First-principles data

[DFT-HSE06] W2Co (space group Cmcm): cell volume per atom = 14 Å3/atom